Simulation summary

With r2SCAN+rVV10, we obtain for NiC6N2H4Br2 (Pmc2_1) a mean on-site force constant Φ_ii of Ni of 143 N/m, a mean on-site force constant Φ_ii of C of 817 N/m, a mean on-site force constant Φ_ii of N of 678 N/m, a mean on-site force constant Φ_ii of H of 232 N/m and a mean on-site force constant Φ_ii of Br of 64 N/m.
With r2SCAN+U, we obtain for MnAs2O6 (P-31m) a mean on-site force constant Φ_ii of Mn of 105 N/m, a mean on-site force constant Φ_ii of As of 604 N/m and a mean on-site force constant Φ_ii of O of 282 N/m.
Calculations on MnCr2SnO6 (R3) with r2SCAN+U yield a mean on-site force constant Φ_ii of Mn of 145 N/m, a mean on-site force constant Φ_ii of Cr of 340 N/m, a mean on-site force constant Φ_ii of Sn of 416 N/m and a mean on-site force constant Φ_ii of O of 220 N/m.
With r2SCAN+rVV10, we obtain for PdH2S4O14 (P2_1/c) a mean on-site force constant Φ_ii of Pd of 196 N/m, a mean on-site force constant Φ_ii of H of 198 N/m, a mean on-site force constant Φ_ii of S of 1229 N/m and a mean on-site force constant Φ_ii of O of 409 N/m.
Calculations on RbIn3S5 (P2/m) with r2SCAN+rVV10 yield a mean on-site force constant Φ_ii of Rb of 22 N/m, a mean on-site force constant Φ_ii of In of 137 N/m and a mean on-site force constant Φ_ii of S of 111 N/m.
With r2SCAN meta-GGA, we obtain for Ag2ScInO4 (P-3m1) a mean on-site force constant Φ_ii of Ag of 127 N/m, a mean on-site force constant Φ_ii of Sc of 222 N/m, a mean on-site force constant Φ_ii of In of 283 N/m and a mean on-site force constant Φ_ii of O of 191 N/m.
With r2SCAN meta-GGA, we obtain for Ba2Zn2ClF7 (P2_1/m) a mean on-site force constant Φ_ii of Ba of 94 N/m, a mean on-site force constant Φ_ii of Zn of 173 N/m, a mean on-site force constant Φ_ii of Cl of 59 N/m and a mean on-site force constant Φ_ii of F of 85 N/m.
With r2SCAN+U, we obtain for NASICON-type Li3Fe2(PO4)3 a mean on-site force constant Φ_ii of Li of 67 N/m, a mean on-site force constant Φ_ii of Fe of 259 N/m, a mean on-site force constant Φ_ii of P of 1002 N/m and a mean on-site force constant Φ_ii of O of 343 N/m.
With r2SCAN meta-GGA, we obtain for SrCuAs (P6_3/mmc) a mean on-site force constant Φ_ii of Sr of 72 N/m, a mean on-site force constant Φ_ii of Cu of 74 N/m and a mean on-site force constant Φ_ii of As of 113 N/m.
With r2SCAN+rVV10, we obtain for As2P (C2/m) a mean on-site force constant Φ_ii of As of 159 N/m and a mean on-site force constant Φ_ii of P of 170 N/m.
With r2SCAN meta-GGA, we obtain for Ti6Ga2O (Fm-3m) a mean on-site force constant Φ_ii of Ti of 166 N/m, a mean on-site force constant Φ_ii of Ga of 121 N/m and a mean on-site force constant Φ_ii of O of 200 N/m.
With r2SCAN+U, we obtain for ZnNi9O10 (P-1) a mean on-site force constant Φ_ii of Zn of 146 N/m, a mean on-site force constant Φ_ii of Ni of 203 N/m and a mean on-site force constant Φ_ii of O of 169 N/m.
Calculations on Bi2O3 (P2_1/c) with r2SCAN meta-GGA yield a mean on-site force constant Φ_ii of Bi of 221 N/m and a mean on-site force constant Φ_ii of O of 142 N/m.
With r2SCAN meta-GGA, we obtain for antiperovskite Co3SnC a mean on-site force constant Φ_ii of Co of 140 N/m, a mean on-site force constant Φ_ii of Sn of 150 N/m and a mean on-site force constant Φ_ii of C of 275 N/m.
With r2SCAN+rVV10, we obtain for Cu2MgGeTe4 (I-42m) a mean on-site force constant Φ_ii of Cu of 70 N/m, a mean on-site force constant Φ_ii of Mg of 78 N/m, a mean on-site force constant Φ_ii of Ge of 154 N/m and a mean on-site force constant Φ_ii of Te of 121 N/m.
Calculations on Mn3Ni20P6 (Fm-3m) with r2SCAN meta-GGA yield a mean on-site force constant Φ_ii of Mn of 87 N/m, a mean on-site force constant Φ_ii of Ni of 154 N/m and a mean on-site force constant Φ_ii of P of 281 N/m.
Calculations on InGaSeS2 (Cmc2_1) with r2SCAN+rVV10 yield a mean on-site force constant Φ_ii of In of 122 N/m, a mean on-site force constant Φ_ii of Ga of 175 N/m, a mean on-site force constant Φ_ii of Se of 128 N/m and a mean on-site force constant Φ_ii of S of 131 N/m.
Calculations on Na3Fe2S4 (Pnma) with r2SCAN meta-GGA yield a mean on-site force constant Φ_ii of Na of 30 N/m, a mean on-site force constant Φ_ii of Fe of 170 N/m and a mean on-site force constant Φ_ii of S of 111 N/m.
Calculations on SiTeS (P21/c) with r2SCAN+rVV10 yield a mean on-site force constant Φ_ii of Si of 249 N/m, a mean on-site force constant Φ_ii of Te of 118 N/m and a mean on-site force constant Φ_ii of S of 169 N/m.
Calculations on CuSbO3F (P-1) with r2SCAN meta-GGA yield a mean on-site force constant Φ_ii of Cu of 231 N/m, a mean on-site force constant Φ_ii of Sb of 535 N/m, a mean on-site force constant Φ_ii of O of 249 N/m and a mean on-site force constant Φ_ii of F of 113 N/m.
With r2SCAN+rVV10, we obtain for Ba2SrI6 (P-62m) a mean on-site force constant Φ_ii of Ba of 46 N/m, a mean on-site force constant Φ_ii of Sr of 47 N/m and a mean on-site force constant Φ_ii of I of 43 N/m.
With r2SCAN+U, we obtain for CoPO4 (Pna2_1) a mean on-site force constant Φ_ii of Co of 330 N/m, a mean on-site force constant Φ_ii of P of 933 N/m and a mean on-site force constant Φ_ii of O of 345 N/m.
With r2SCAN+rVV10, we obtain for BaLaCuS3 (Pnma) a mean on-site force constant Φ_ii of Ba of 74 N/m, a mean on-site force constant Φ_ii of La of 135 N/m, a mean on-site force constant Φ_ii of Cu of 56 N/m and a mean on-site force constant Φ_ii of S of 99 N/m.
Calculations on Sr2Ni(BO3)2 (C2/m) with r2SCAN+U yield a mean on-site force constant Φ_ii of Sr of 124 N/m, a mean on-site force constant Φ_ii of Ni of 178 N/m, a mean on-site force constant Φ_ii of B of 608 N/m and a mean on-site force constant Φ_ii of O of 299 N/m.